Computed values

formula & space group & case & functional & remark & result \\
\hline
Mg$_{4}$La$_{4}$BiAs$_{3}$O$_{2}$ & Amm2 & on the lattice of Mg4La4BiSb3O2 & optPBE-vdW & - & density of states within about 0.4 eV of the Fermi level 0.524 states/eV per atom \\
In$_{3}$Al$_{2}$B$_{2}$N$_{7}$ & I4mm & at 9 GPa & TPSS & - & density of states within about 0.4 eV of the Fermi level 0.094 states/eV per atom \\
Ni$_{4}$AgPdSn$_{8}$ & C2/m & -2% biaxial strain in the (001) plane & HSE06 & - & density of states within about 0.4 eV of the Fermi level 0.267 states/eV per atom; energy relative to the unstrained cell 8.923 meV/atom; mean in-plane stress, positive in tension -3.653 GPa \\
InGaAlTe$_{4}$ & I-4 & - & HSEsol & - & density of states within about 0.4 eV of the Fermi level 0.234 states/eV per atom \\
Ga$_{6}$N$_{2}$P$_{3}$As & P3m1 & - & r²SCAN & - & density of states within about 0.4 eV of the Fermi level 0.047 states/eV per atom; shear modulus (Hill average) 56.07 GPa; Young's modulus (Hill average) 141.6 GPa; elastic constant C11 171.2 GPa; elastic constant C12 67.04 GPa; elastic constant C13 48.10 GPa \\
ScCu$_{2}$Zn & P4/mmm & P4/mmm order with 33% unlike pairs & PBEsol & - & density of states within about 0.4 eV of the Fermi level 0.571 states/eV per atom; energy relative to the Fm-3m order 89.92 meV/atom \\
Sb$_{4}$SeS & P-3m1 & - & r²SCAN & - & density of states within about 0.4 eV of the Fermi level 0.467 states/eV per atom \\
ZrV$_{3}$Co$_{4}$Ge$_{4}$ & Pm & - & LDA & - & density of states within about 0.4 eV of the Fermi level 0.895 states/eV per atom \\
Li2CaAsP & Fmm2 & I4mm order & WC & - & density of states within about 0.4 eV of the Fermi level 0.179 states/eV per atom \\
V4CoNi3Si4 & Pmm2 & - & PBEsol & - & density of states within about 0.4 eV of the Fermi level 0.665 states/eV per atom \\
TaWSSe$_{3}$ & P-3m1 & - & LDA & - & density of states within about 0.4 eV of the Fermi level 0.350 states/eV per atom \\
MgTaRuCu & F-43m & - & TASK & - & density of states within about 0.4 eV of the Fermi level 0.601 states/eV per atom \\
SnPbGe$_{2}$ & Pmc2$_{1}$ & - & r²SCAN & - & density of states within about 0.4 eV of the Fermi level 0.099 states/eV per atom \\
Ge$_{5}$S$_{6}$ & C2/m & - & PBEsol & - & density of states within about 0.4 eV of the Fermi level 0.345 states/eV per atom \\
Co$_{2}$Sn$_{3}$Pb & Pn-3m & - & SCAN+rVV10 & doubtful & density of states within about 0.4 eV of the Fermi level 0.695 states/eV per atom \\
SnGe$_{5}$ & P2$_{1}$/m & +1.5% biaxial strain in the (001) plane, other dimensions held & r²SCAN & - & density of states within about 0.4 eV of the Fermi level 0.055 states/eV per atom; energy relative to the unstrained cell 4.674 meV/atom; mean in-plane stress, positive in tension 2.196 GPa \\
WMo$_{11}$ & Immm & +5.4% shear strain between [001] and [010] & vdW-DF-C09 & - & density of states within about 0.4 eV of the Fermi level 0.655 states/eV per atom \\
PuPt3 & P4/mmm & - & PBEsol+SOC & not the ground state & density of states within about 0.4 eV of the Fermi level 1.788 states/eV per atom; largest spin moment on one atom 4.017 μB; largest orbital moment on one atom, in size 3.691 μB \\
Nb$_{2}$Re$_{2}$S$_{5}$Te$_{3}$ & P3m1 & -1% biaxial strain in the (0001) plane & r2SCAN+D3(BJ) & - & density of states within about 0.4 eV of the Fermi level 0.719 states/eV per atom; energy relative to the unstrained cell 1.821 meV/atom; mean in-plane stress, positive in tension -1.328 GPa \\
Cr$_{2}$MoVN$_{4}$ & P3m1 & P3m1 order with 9% unlike pairs & r²SCAN & - & density of states within about 0.4 eV of the Fermi level 0.562 states/eV per atom; energy relative to the P-6m2 order with 18% unlike pairs 35.93 meV/atom \\
W$_{2}$MoSiC$_{4}$ & P3m1 & -1% biaxial strain in the (0001) plane & HSE06 & - & density of states within about 0.4 eV of the Fermi level 0.379 states/eV per atom \\
GaZnPdIr$_{2}$FeTi$_{2}$ & I2$_{1}$2$_{1}$2$_{1}$ & +1.2% axial strain in the [100] direction & vdW-DF2 & - & density of states within about 0.4 eV of the Fermi level 0.392 states/eV per atom; spin polarisation near the Fermi level 13.50 %; largest spin moment on one atom 0.357 μB \\
Li$_{3}$MgV$_{2}$Pd$_{18}$ & I4mm & - & r²SCAN & - & density of states within about 0.4 eV of the Fermi level 0.901 states/eV per atom; spin polarisation near the Fermi level 20.90 %; largest spin moment on one atom 1.720 μB \\
Mo$_{3}$GaC$_{2}$ & P6$_{3}$/mmc & on the lattice of Nb3GaC2 & LDA & - & density of states within about 0.4 eV of the Fermi level 0.718 states/eV per atom \\